Computed values

Q: What does scalar-relativistic r2SCAN give for an isolated pair of neutral Ca and I atoms (lowest electronic state found, relative to the separate atoms) (remark: not checked against measurements)?
A: The interaction energy (0.6 Å apart) is 1044.5 eV, the interaction energy (0.7 Å apart) is 624.8 eV, the interaction energy (0.8 Å apart) is 400.8 eV, the interaction energy (0.9 Å apart) is 269.2 eV, the interaction energy (1 Å apart) is 185.8 eV and the interaction energy (1.1 Å apart) is 128.6 eV.

Task: estimate the scalar-relativistic PBE0 result for the Nb–Ba pair (neutral atoms, isolated) (lowest state found, referenced to the free atoms) (remark: not checked against measurements).
Answer: interaction energy (0.35 Å apart) 8648.0 eV, interaction energy (0.4 Å apart) 5950.5 eV, interaction energy (0.45 Å apart) 4283.5 eV, interaction energy (0.5 Å apart) 3180.2 eV, interaction energy (0.6 Å apart) 1819.9 eV and interaction energy (0.7 Å apart) 1056.2 eV

Q: What does scalar-relativistic Hartree-Fock give for an isolated pair of neutral Fe and Ta atoms (lowest electronic state found, relative to the separate atoms) (remark: not checked against measurements)?
A: The interaction energy (0.3 Å apart) is 10393.1 eV, the interaction energy (0.35 Å apart) is 6889.3 eV, the interaction energy (0.4 Å apart) is 4653.1 eV, the interaction energy (0.45 Å apart) is 3229.5 eV, the interaction energy (0.5 Å apart) is 2305.8 eV and the interaction energy (0.6 Å apart) is 1241.0 eV.

Task: estimate the scalar-relativistic ωB97M-V result for the Ge–Ru pair (neutral atoms, isolated) (lowest state found, referenced to the free atoms) (remark: not checked against measurements).
Answer: interaction energy (0.3 Å apart) 8835.7 eV, interaction energy (0.35 Å apart) 5913.5 eV, interaction energy (0.4 Å apart) 4105.1 eV, interaction energy (0.45 Å apart) 2966.3 eV, interaction energy (0.5 Å apart) 2147.7 eV and interaction energy (0.6 Å apart) 1125.2 eV

Q: What does scalar-relativistic MP2 give for the Tc–Rh pair (neutral atoms, isolated) (lowest state found, referenced to the free atoms) (remark: not checked against measurements; far from CCSD(T), as second order isn't enough)?
A: The interaction energy (1.4 Å apart) is 18.69 eV, the interaction energy (1.5 Å apart) is 7.946 eV, the interaction energy (1.6 Å apart) is 1.513 eV, the interaction energy (1.8 Å apart) is -3.544 eV and the interaction energy (2 Å apart) is -4.914 eV.

Q: What does scalar-relativistic Hartree-Fock give for an isolated pair of neutral Ti and In atoms (lowest electronic state found, relative to the separate atoms) (remark: not checked against measurements)?
A: The interaction energy (1.2 Å apart) is 71.86 eV, the interaction energy (1.3 Å apart) is 49.79 eV, the interaction energy (1.4 Å apart) is 34.82 eV, the interaction energy (1.5 Å apart) is 24.68 eV, the interaction energy (1.6 Å apart) is 17.52 eV and the interaction energy (1.8 Å apart) is 8.650 eV.

Task: estimate the scalar-relativistic r2SCAN result for the P–Re pair (neutral atoms, isolated) (lowest state found, referenced to the free atoms) (remark: not checked against measurements; lacks spin-orbit coupling, which matters here).
Answer: interaction energy (1.5 Å apart) 8.648 eV, interaction energy (1.6 Å apart) 3.244 eV, interaction energy (1.8 Å apart) -2.083 eV and interaction energy (2 Å apart) -3.412 eV

Task: estimate the scalar-relativistic LDA result for an isolated pair of neutral Rb and Ag atoms (lowest electronic state found, relative to the separate atoms) (remark: not checked against measurements).
Answer: interaction energy (2.2 Å apart) -0.435 eV, interaction energy (2.4 Å apart) -1.337 eV and interaction energy (2.6 Å apart) -1.777 eV